Task: estimate the r²SCAN+rVV10 shifted to the HSE06 gap result for C3H5N7O7 in Pc.
Answer: long-wavelength limit of the optical refractive index n_∞ 1.83, electronic contribution to the dielectric constant 3.35, index of refraction n for 589 nm light 1.90, Δn (long-wavelength limit) 0.312, birefringence at a wavelength of 589 nm 0.339 and Abbe number V_d 14

Task: estimate the DFT (r2SCAN) result for Fe1 Ir1 Mn2 in I-4m2.
Answer: interband ε_2 averaged over 800–2500 nm 32

Task: estimate the DFT (r2SCAN) result for Na3MnRh3S8 in R-3m.
Answer: conduction-band effective mass 0.84 m_e

Task: estimate the r²SCAN+rVV10 shifted to the HSE06 gap result for Na2 Pa1 Te3 in C2/m.
Answer: index of refraction at 589 nm for light polarized perpendicular to the ab-plane 2.47, refractive index along the b axis at 589 nm 2.61 and index of refraction for a-polarized light (589 nm) 2.61

Task: estimate the DFT (r2SCAN) result for Rh2InAs in P21/c.
Answer: ρλ along the worst axis 39.1 ×10⁻¹⁶ Ω m²

Task: estimate the DFT (r2SCAN) result for Co1 Hf1 Nb1 Si2 in C2/m.
Answer: average Bader volume of Hf 13.0 Å³, average Bader volume of Nb 15.7 Å³, average Bader volume of Co 13.3 Å³ and average Bader volume of Si 16.0 Å³

Task: estimate the DFT (r2SCAN) result for Mo2 O11 P2 in P2_1/m.
Answer: calculated energy band gap 1.83 eV

Q: What does DFT (r2SCAN) give for As1 Pd2 Y5 in I4/mcm?
A: The spectral position of the reflectivity minimum is 450 nm and the reflectance at the dip is 28 %.

Task: estimate the DFT (r2SCAN) result for Mn1 S3 Ti1 in R-3.
Answer: effective mass of electrons in the (001) plane 1.8 m_e and effective electron mass in the c direction 2.1 m_e

Q: What does DFT (r2SCAN) give for SrRhGe2 in Cmcm?
A: The DOS at the Fermi level is 0.45 per eV per atom.

Task: estimate the r²SCAN+rVV10 result for CsBaAsS4 in Pnma.
Answer: modulus of rigidity (G) 11.3 GPa, modulus of elasticity 29.4 GPa, Poisson's ratio 0.30, crystal density 3.82 g/cc, inverse volume compressibility 24.3 GPa and universal anisotropic index 1.4

Task: estimate the r²SCAN+rVV10 result for C10H16Br2N2O2S in P-1.
Answer: n-type DOS effective mass 12 m_e, N_c at 300 K 1.1e+21 cm^-3, energy separation to the next conduction band 0.00 eV, m_h 40 m_e, density of states effective mass of holes 18 m_e and effective density of states in the valence band at 300 K 1.9e+21 cm^-3